Sn₂CaK₂S₄ in C2/m, No. 12 was studied in r2SCAN+rVV10, where its formation energy equals -1.25 eV per atom.

ScEuSi₂O₇ in C2, No. 5 was studied in r²SCAN, where its site moments (Eu) equals 5.93 μB.

ZrMnBa₂Se₅ in Cmc2₁, No. 36 was studied in r²SCAN, where its mean spins with what they induce (Mn) equals 4.93 μB.

Ti₄CaO₉ in P4/n, No. 85 was studied in r²SCAN, where its electrons per atom (filled shells, Ti 3d) equals 2.0, its band centre from the valence band top (filled shells, Ti 3d) equals -2.56 eV, its electrons per atom (filled shells, O 2p) equals 4.9 and its band centre from the valence band top (filled shells, O 2p) equals -2.02 eV.

CaAg4Au8 in I4/mmm was studied in r²SCAN, where its mean Bader basin volume (Ca) equals 14.4 Å³, its mean Bader basin volume (Ag) equals 15.9 Å³ and its mean Bader basin volume (Au) equals 21.2 Å³.

Within r2SCAN+rVV10, Ca₃As₂P in P-62m, No. 189 is found to have an electron mass (in the ab plane) of 2.8 m_e and an electron mass (along c) of 0.066 m_e.

Within r²SCAN, Ga₆Cr₆Hf in Imm2, No. 44 is found to have a states at the Fermi level of 0.44 per eV per atom.

NaAuS4O14 in P21/c was studied in r²SCAN, where its hole mass (at 12° from a) equals 6.7 m_e, its hole mass (along b) equals 13 m_e and its hole mass (at 12° from the normal to the ab plane) equals 22 m_e.

La4BiPTe2 in P2/m was studied in r2SCAN+rVV10, where its width of hyperbolic range equals 0.00 eV and its mean interband ε2 from 800 to 2500 nm equals 5.4.

Within r2SCAN+U, Ti₂Fe₂O₇ in C2/m, No. 12 is found to have a hole mass (at 12° from the normal to the bc plane) of 1.1 m_e, a hole mass (along b) of 1.8 m_e and a hole mass (at 12° from c) of 3.1 m_e.

RuCrVGe in F-43m, No. 216 was studied in r²SCAN, where its states at the Fermi level per eV per atom of its element (V 3d) equals 0.41, its states at the Fermi level per eV per atom of its element (Cr 3d) equals 0.74, its states at the Fermi level per eV per atom of its element (Ru 4d) equals 0.43, its states at the Fermi level per eV per atom of its element (Ge 4s) equals 0.003 and its states at the Fermi level per eV per atom of its element (Ge 4p) equals 0.033.

Within r2SCAN+rVV10, GaCsS₃ in P2₁/c, No. 14 is found to have an elastic constant (C46) of 0.5 GPa.

IrTa₂Hf₂ in I4/mmm, No. 139 was studied in r²SCAN, where its interband ε2 (3 eV) equals 16 and its interband ε2 (5 eV) equals 12.

Within r²SCAN, Zn₄Pt₃NiLa₂ in P-4m2, No. 115 is found to have a plasma frequency of 4.21 eV, a rms Fermi velocity of 5.54 ×10⁵ m/s, a resistivity times mean free path of 15.9 ×10⁻¹⁶ Ω m², a lowest plasma frequency of 3.74 eV, a highest plasma frequency of 4.43 eV and a resistivity times mean free path along best axis of 14.2 ×10⁻¹⁶ Ω m².

MoRh2Pt2 in C2/m was studied in r²SCAN, where its field gradient Vzz (Mo) equals 0.97 ×10²¹ V/m², its field gradient's asymmetry (Mo) equals 0.88, its quadrupole coupling size (Mo) equals 0.514 MHz, its highest NQR line (Mo) equals 0.139 MHz, its field gradient Vzz (Rh) equals -2.83 ×10²¹ V/m² and its field gradient's asymmetry (Rh) equals 0.26.

Within r2SCAN+rVV10, BeLi₄I₆ in Cc, No. 9 is found to have a mean Bader charge (Li) of 0.90 e, a mean Bader charge (Be) of 1.62 e and a mean Bader charge (I) of -0.87 e.

PuYNa₂O₆ in R3, No. 146 was studied in r²SCAN, where its formation energy equals -2.67 eV per atom.

NaPuCl5 in C2/c was studied in r2SCAN+rVV10, where its electron density of states mass equals 8.3 m_e, its effective density of conduction states at 300 K equals 6e+20 per cm³, its distance to the next conduction band of its spin equals 0.00 eV, its distance to the conduction bottom of the other spin equals 1.05 eV, its hole mass equals 2.5 m_e and its hole density of states mass equals 3.0 m_e.

Pd₁₂CoFe₃ in P4/mmm, No. 123 was studied in r²SCAN, where its volume equals 14.4 Å³ per atom.

Within r²SCAN, PtIrNi₂ in R-3m, No. 166 is found to have a volume of 13.0 Å³ per atom.

Zn₃SrBa in Cmcm, No. 63 was studied in r2SCAN+rVV10, where its absorption of a small sphere in water (400 to 700 nm) equals 43 μm²/μm³ and its absorption of a small sphere in water (700 to 1350 nm) equals 5.7 μm²/μm³.

Within r²SCAN, CuCs₂F₄ in I4/mmm, No. 139 is found to have an effective density of valence states at 300 K of 1.3e+21 per cm³, a distance to the next valence band of its spin of 0.95 eV and a distance to the valence top of the other spin of 0.65 eV.

Ti₄MgO₈ in F-43m, No. 216 was studied in r2SCAN+U, where its magnetic moment equals 0.00 μB per atom.

TaZn3Ga3 in R-3m was studied in r²SCAN, where its nearest neighbours (Ta–Ga) equals 2.70 Å and its nearest neighbours (Zn–Zn) equals 2.70 Å.